First-principles data

| crystal | space group | system | functional | remark | result |
|---|---|---|---|---|---|
| Cu8P | I4/mmm | (100) surface, 15.1 Å film | vdW-DF2 | doubtful: it includes the strain energy of another functional's geometry | surface energy σ 1.10 J/m2 |
| (010)-oriented Al1 Bi1 Ca2 O6 surface | P2_1/c, #14 | 11.1 Å thin film | TM | - | CBM depth below vacuum 4.94 eV |
| Se1 Ta2 Te2 | - | neutral Te vacancy (site 1 of 2) in a sheet, 30 atoms per supercell, pure elements as reference | r2SCAN+SOC | doubtful: it includes the strain energy of another functional's geometry | defect formation enthalpy ΔHf 2.63 eV |
| (110)-oriented Ag1 Au2 In1 Mg2 Y3 surface | Amm2, #38 | 7.7 Å thin film | r2SCAN | - | surface energy σ 1.25 J/m2 |
| Sr4CaCdAl14 | I-42m | - | SevenNet-0 (machine-learned potential) | - | bulk modulus B 46 GPa |
| BiNbO4 | P-1 | Ru substituting for Nb (site 1 of 2), 1 in 4 | rev-vdW-DF2 | - | net spin magnetic moment per cell 3.001 μ_B; largest single-site spin moment (m_max) 1.755 μ_B |
| Al2 Pd1 Pt1 Zr2 | P-6m2, #187 | - | r2SCAN | - | unit-cell edge length a 4.532 Å; c 5.810 Å |
| Ag1 Cu5 Pt4 | - | (101) film, t_film ≈ 8 Å, surface ∥ parent {501}_tet | PBEsol | - | unit-cell edge length a 2.744 Å; unit-cell parameter b 18.00 Å; average distance from each atom to its closest neighbor 2.523 Å; thickness between the outermost atoms 7.736 Å |
| B5N2P2As | I-4m2 | Se substituting for P, 25% Se | TASK | - | calculated maximum bandgap in the neighbourhood of the Fermi energy 0.425 eV; calculated electronic gap between occupied and empty levels 0.000 eV |
| Ba2 Li1 Na1 Nb4 O12 | I4/mmm, #139 | - | PBEsol | doubtful: the cell may not be fully relaxed | atomic volume 12.9 Å³/atom |
| Nb3 Se2 | I4/mmm, #139 | sheet, 2-layer stack | LDA | - | electronic density of states near the Fermi level (within about 0.2 eV) 0.388 states/eV per atom |
| Ru2Cu7Al3 | P3m1 | neutral Cu vacancy (next to 3 Al and 8 Cu), 36-atom cell, from the pure elements | PET-OMat-S (machine-learned potential) | - | defect formation enthalpy ΔHf 0.41 eV |